[PBEsol on HSE06 geometries] monoclinic zirconia [#14], (Ge_Zr–F_i) defect complex, charge 0, spin 1/2, about C1 symmetry, nucleus: Zr with 7 O at 2.08 to 2.36 Å and 1 F at 2.15 Å, 2.21 Å from the atom with the most spin (remark: a lower, rearranged state exists; the isotropic part is numerically unsure by about 3 MHz; the isotropic part lacks core polarization): isotropic component of the ⁹¹Zr hyperfine tensor = 10.3 MHz